Computed values

SiH2(NEt2)2 adsorbed on bare wurtzite ZnO(10-10), coverage 0.54 per nm², intact / HSE06-D3//r2SCAN+rVV10 (remark: not checked against measurements; partly dissociated, with a bond stretched by over 18%) / adsorption energy (negative if bound) -3.04 eV
β-Si3N4(0001) with 6.0 Cl and 6.0 NH per nm², etch step (*N)2(*NH)SiCl + H2O(g) → (*N)(*NH)SiCl(OH) + *NH (H2O breaking the Si-N back bond (to *N)), 1.50 nm² cell / transition-state theory on rev-vdW-DF2//r2SCAN+rVV10 (remark: r2SCAN+rVV10 missed its lab check on barriers) / log10 of the rate of passage through the TS in s⁻¹ per free site from the gas-phase reactant at 1 Torr and 25 °C -31.7 / log10 of the rate of passage through the TS in s⁻¹ per free site from the gas-phase reactant at 1 Torr and 250 °C -17.3 / log10 of the rate of passage through the TS in s⁻¹ per free site from the gas-phase reactant at 1 Torr and 600 °C -9.6 / log10 of the elementary-step rate constant in s⁻¹ from the adsorbed state at T = 25 °C -25.7
amorphous InGaZn4O7 capped with amorphous HfO2, model's only O atom bonded to two Hf, one In and one Zn in the amorphous HfO2 in a stack / PBEsol on HSE06 geometries (remark: atoms' shifts narrowly missed their lab check; one small model of the interface) / O 1s initial-state CLS with respect to the average line position in the a-HfO2 interior 0.43 eV
an O vacancy in amorphous In-Sn oxide (In:Sn = 5:1), mean over sites / r²SCAN (remark: a learned potential made the glass; not checked against measurements; the RPA puts such levels lower in energy; some of its traps are shallow in r2SCAN, and may ionise in a larger cell; leaves out sites that trap nothing; at some sites another trap is over 1 eV lower) / trap depth E_c − E_t (0/+2) -0.87 eV / trap depth below E_C of the (+2/0) level, after any downhill migration hop in each charge state -1.12 eV / trap depth of ε(+2/0) below the CBM, no hop between the two charge states -0.74 eV
wurtzite GaN with Li on 12.5% of the cation sites and P on 12.5% of the cation sites, stress-free, one quasi-random Ga36Li6P6N48 cell, lowest unconstrained path found for polarization reversal in 48 formula units / PBEsol (remark: not checked against measurements) / energy barrier to polarisation reversal, ΔE_b 86.2 meV per formula unit
GeO2 layer on the (001) surface of germanium, Ge atom (bonded to 3 Ge at 2.49 to 2.50 Å; 3.9 Å from the defect's centre; 0.6 Å into the Ge from the interface) at interstitial H (charge -1; 2.6 Å into the amorphous GeO2 from the interface) in a stack / PBEsol ΔSCF on HSE06 geometries (remark: atoms' shifts narrowly missed their lab check; one small model of the interface; atoms move off their sites; the H stays a proton, with its electrons on the stack's own atoms) / Ge 2p core-level shift relative to the mean binding energy inside defect-free Ge -0.91 eV / initial-state component of the Ge 2p binding-energy shift, referenced to the average peak position inside the pristine germanium -1.00 eV / total minus initial-state Ge 2p binding energy shift, both relative to the interior average of the defect-free Ge 0.09 eV
Sb2Te3, recoiling Sb atom, tetradymite structure, bonded to 6 Te, 140-atom cell at 0 K, at r2SCAN+rVV10's lattice, kicked along [-0.84 1 -0.16 -0.28], 14° from pointing at a bonded neighbour, on a line that passes 0.8 Å from the Te atom 3.1 Å ahead / r2SCAN molecular dynamics / peak kinetic energy of the most energetic secondary recoil for a primary recoil of 6.91 eV 3.6 eV / peak kinetic energy of the most energetic secondary recoil for a primary recoil of 9.95 eV 5.6 eV / peak kinetic energy of the most energetic secondary recoil for a primary recoil of 10.9 eV 6.2 eV / peak kinetic energy of the most energetic secondary recoil for a primary recoil of 11.9 eV 6.9 eV
isolated Sb adatom on Cl-terminated Si(100)-(2×1) (one Cl per dimer atom) / transition-state theory on rev-vdW-DF2 with r2SCAN+rVV10's prefactor (remark: the same calculation in r2SCAN+rVV10 missed its lab check on barriers; the adatom is metastable, as it's lower once it enters or rearranges the surface; only a scale, as the barrier is under 3 kT) / single-path hopping rate in the most favourable direction at 25 °C 1.4e+11 s⁻¹ / single-path hopping rate in the most favourable direction at 100 °C 1.9e+11 s⁻¹ / single-path hopping rate in the most favourable direction at 250 °C 2.6e+11 s⁻¹ / single-path hopping rate in the most favourable direction at 400 °C 3e+11 s⁻¹